Task: estimate the DFT-r2SCAN result for V7Rh in I4/mmm.
Answer: density of states within about 0.4 eV of the Fermi energy 0.965 states/eV per atom

Q: What does DFT-r2SCAN give for Ru5 Ta4 Zn1 in P4/mmm?
A: The density of states within about 0.4 eV of the Fermi energy is 0.808 states/eV per atom.

Q: What does PET-OMat-S (machine-learned potential) give for Al3 In3 Rh2 in Pmc2₁?
A: The E_f is -0.39 eV/atom.

Q: What does DFT-HSE06 give for the (110) surface plane of Cr1 Nb1 Ru1 Ta1 in P4mm (6.6 Å film)?
A: The work function is 4.44 eV.

Task: estimate the DFT-HSE06 result for a neutral Cl antisite on the Os site in Cl6 Os1 Tl1 in R3̄m (32-atom cell).
Answer: calculated largest spacing between adjacent energy levels near the Fermi level 1.866 eV, calculated E_gap (HOMO-LUMO) 1.866 eV, total spin magnetic moment of the cell 3 μ_B and largest atomic spin magnetic moment 2.145 μ_B

Q: What does DFT-r2SCAN give for fluorite NpO₂?
A: The largest atomic spin magnetic moment is 2.694 μ_B.

Task: estimate the PET-OMAD-S (machine-learned potential) result for Au2 C3 S2 Se1 in P1̄.
Answer: Debye temperature from elastic constants 168.4 K

Q: What does DFT-r2SCAN give for Cu1 S2 Sc5 Se6 in R3m?
A: The hole effective mass mh* harmonically averaged over directions is 0.921 m₀ and the excess enthalpy over a mechanical mixture of F4̄3m Sc₅CuS₈ and F4̄3m Sc₅CuSe₈ is 3.712 meV per atom.

Q: What does DFT-PBEsol give for the (100) surface plane of Ag5 Al4 in I4/mmm (8.7 Å film)?
A: The work function is 4.32 eV.

Task: estimate the DFT-PBEsol result for the (101̄0) surface plane of Rh1 S2 Te1 in R3̄m (10.2 Å film).
Answer: work function 4.99 eV

Task: estimate the DFT-r2SCAN result for substitutional In on the Ca site in Ca2 O8 Ti3 in C2/m (1 in 8).
Answer: calculated largest spacing between adjacent energy levels near the Fermi level 3.274 eV and calculated E_gap (HOMO-LUMO) 0.000 eV

Q: What does PET-MAD-S 1.6 (machine-learned potential) give for a neutral Ga-on-Ti antisite in TiMo2GaC2 in P63/mmc (48-atom cell, from the pure elements)?
A: The formation energy E_f is 4.40 eV.

Q: What does DFT-HSE06 give for Cd1 Pb2 Se1 Te2 in C2/m?
A: The shortest interatomic distance d_min is 2.853 Å.

Task: estimate the DFT-r2SCAN result for Al1 Ga1 N10 Sc6 Y2 in C2 (remark: doubtful: the cell and its end members may not have kept one structure).
Answer: excess enthalpy over a mechanical mixture of Imm2 YSc₃GaN₅ and Imm2 YSc₃AlN₅ -2.540 meV per atom

Q: What does DFT-HSE06 give for substitutional In on the vanadium site in B2 VRu (12.5% In)?
A: The density of states within about 0.4 eV of the Fermi energy is 0.437 states/eV per atom, the electron spin polarization in an energy window around EF is 74.78 %, the total spin magnetic moment of the cell is 6.159 μ_B and the largest atomic spin magnetic moment is 1.550 μ_B.

Task: estimate the vdW-DF-cx result for a (110) film of La2AuGe (about 10 Å thick (on the ordered crystal's own axes), with Lu for the outermost La).
Answer: density of states within about 0.2 eV of the Fermi energy 0.907 states/eV per atom

Task: estimate the DFT-PBEsol result for S4 V3 in C2/m.
Answer: E_f -1.10 eV/atom

Task: estimate the DFT-HSE06 result for the (110) surface plane of C1 Hf1 N3 Zr3 in P4mm (11.4 Å film) (remark: doubtful).
Answer: density of states within about 0.2 eV of the Fermi energy 0.295 states/eV per atom

Task: estimate the DFT-r2SCAN result for a neutral Zr-site vacancy in C1 Zr2 in P3̄m1 (27-atom cell, C-rich).
Answer: formation energy E_f 3.57 eV

Q: What does TM give for Bi1 Mn1 Sb1 Sc3 Zr3 in P6̄?
A: The magnetic moment is 0.22 Bohr magnetons per atom.

Q: What does DD-RSH-CAM give for Bi substituting for Si (site 2 of 2) in ScSi2NbO8 in I-4 (1 in 4) (remark: doubtful: the run may have ended in a false, metastable or unconverged electronic or spin state)?
A: The calculated E_gap (HOMO-LUMO) is 0.000 eV, the total spin magnetic moment of the cell is 0.500 μ_B and the largest atomic spin magnetic moment is 0.110 μ_B.

Task: estimate the DFT-r2SCAN result for substitutional Zn on the Ga site (site 2 of 5) in As3 Ga5 In2 P4 in Cm (1 in 10).
Answer: ΔE_sub 0.83 eV

Q: What does r2SCAN+SOC give for the (112̄0) surface plane of N1 Sn1 Ti2 in P6₃/mmc (4.7 Å film)?
A: The density of states within about 0.2 eV of the Fermi energy is 0.721 states/eV per atom.

Task: estimate the PET-OMat-S (machine-learned potential) result for a neutral H interstitial in ZrRh8Sb2 in Immm (33-atom cell, from the pure elements).
Answer: formation energy E_f -0.41 eV

Task: estimate the r2SCAN+D3(BJ) result for 1T-VSe₂.
Answer: density of states within about 0.4 eV of the Fermi energy 0.587 states/eV per atom, electron spin polarization in an energy window around EF 79.42 % and largest atomic spin magnetic moment 1.371 μ_B

Q: What does DFT-r2SCAN give for the (112̄0) surface plane of Co1 Cu4 Ni3 in R3m (4.9 Å film)?
A: The density of states within about 0.2 eV of the Fermi energy is 0.664 states/eV per atom, the electron spin polarization in an energy window around EF is -38.81 % and the largest atomic spin magnetic moment is 2.111 μ_B.

Q: What does r2SCAN+D3(BJ)-ATM+SOC give for a neutral Kr interstitial in Sr2Ga2Ge in C2/m (30-atom cell)?
A: The density of states within about 0.4 eV of the Fermi energy is 0.353 states/eV per atom.

Task: estimate the DFT-r2SCAN result for the (010) surface plane of O3 Rb1 V1 in Pbcm (11.3 Å film).
Answer: ionization potential 6.46 eV

Task: estimate the DFT-r2SCAN result for substitutional Ag on the Pb site in Cl6 Cr1 Cs2 Pb1 in I4/m (1 in 4).
Answer: density of states within about 0.4 eV of the Fermi energy 0.176 states/eV per atom, electron spin polarization in an energy window around EF 100 %, total spin magnetic moment of the cell 15 μ_B and largest atomic spin magnetic moment 3.566 μ_B

Task: estimate the r2SCAN+SOC result for H substituting for N (site 1 of 2) in Nb3CN2 in P21 (1 in 8).
Answer: density of states within about 0.4 eV of the Fermi energy 0.344 states/eV per atom

Q: What does PET-OMat-S+D3(BJ) (machine-learned potential) give for S2 Sb6 Se4 Te3 in P1̄ (remark: doubtful: it relaxed to a cell whose proportions differ from the given one's by over 8%)?
A: The E_f is -0.20 eV/atom.

Q: What does HSEsol give for substitutional Cu on the Ni site in As1 Fe1 Ni1 in P6̄2m (1 in 9) (remark: not the ground state)?
A: The density of states within about 0.4 eV of the Fermi energy is 0.271 states/eV per atom, the electron spin polarization in an energy window around EF is 15.01 %, the total spin magnetic moment of the cell is 27.55 μ_B and the largest atomic spin magnetic moment is 3.109 μ_B.